Computed values

CrAl10 (Fd-3m)
functional: r2SCAN meta-GGA
average Bader volume of Cr: 20.0 Å³
average Bader volume of Al: 16.1 Å³

lanthanum rhodium gallium germanide La2Rh4GaGe3 (P-4m2, No. 115)
functional: r2SCAN meta-GGA
average Bader volume of La: 20.8 Å³
average Bader volume of Rh: 20.1 Å³
average Bader volume of Ga: 14.6 Å³
average Bader volume of Ge: 16.5 Å³

barium copper nitride BaCuN (C2/c, No. 15)
functional: r2SCAN meta-GGA
average Bader volume of Ba: 27.3 Å³
average Bader volume of Cu: 18.7 Å³
average Bader volume of N: 15.9 Å³

pyrochlore thulium dititanate
functional: r2SCAN meta-GGA
average Bader volume of Tm: 12.0 Å³
average Bader volume of Ti: 6.7 Å³
average Bader volume of O: 12.5 Å³

intermetallic Ca5Cu4 (P21/c, No. 14)
functional: r2SCAN meta-GGA
average Bader volume of Ca: 16.7 Å³
average Bader volume of Cu: 36.1 Å³

intermetallic RhPtGa2 (P4/mmm, No. 123)
functional: r2SCAN meta-GGA
average Bader volume of Rh: 16.1 Å³
average Bader volume of Pt: 18.6 Å³
average Bader volume of Ga: 11.0 Å³

intermetallic Y4Ni3Sn (Pmm2, No. 25)
functional: r2SCAN meta-GGA
average Bader volume of Y: 17.4 Å³
average Bader volume of Ni: 24.7 Å³
average Bader volume of Sn: 32.8 Å³

strontium dysprosium rhodium oxide Sr3DyRhO6 (R-3c, No. 167)
functional: r2SCAN meta-GGA
average Bader volume of Sr: 16.2 Å³
average Bader volume of Dy: 14.0 Å³
average Bader volume of Rh: 11.5 Å³
average Bader volume of O: 13.7 Å³

tantalum gallium antimonide Ta5Ga2Sb (Fmmm, No. 69)
functional: r2SCAN meta-GGA
average Bader volume of Ta: 16.6 Å³
average Bader volume of Ga: 16.5 Å³
average Bader volume of Sb: 22.4 Å³

intermetallic NbIr2Zn (I4/mmm, No. 139)
functional: r2SCAN meta-GGA
average Bader volume of Nb: 11.7 Å³
average Bader volume of Ir: 18.6 Å³
average Bader volume of Zn: 10.6 Å³

sodium cerium silver selenide NaCeAgSe3 (P21/m, No. 11)
functional: r2SCAN+rVV10
average Bader volume of Na: 10.4 Å³
average Bader volume of Ag: 19.8 Å³
average Bader volume of Ce: 19.3 Å³
average Bader volume of Se: 34.5 Å³

Sr4Si23 (Pm-3n)
functional: r2SCAN meta-GGA
average Bader volume of Sr: 19.9 Å³
average Bader volume of Si: 20.0 Å³